Computed values

Task: estimate the HISS result for substitutional Al at a Si dangling-bond site back-bonded to three N atoms near the SiO2/Si3N4 interface (a-Si3N4 side of interface 1, d = 2.0 Å) (remark: one site in one model; a hybrid's energy for a metal is a doubtful reference; not checked against measurements).
Answer: passivation reaction energy (negative if exothermic) exchanging atoms with fcc Al and Si (Fermi level at mid-gap of amorphous Si3N4) -0.88 eV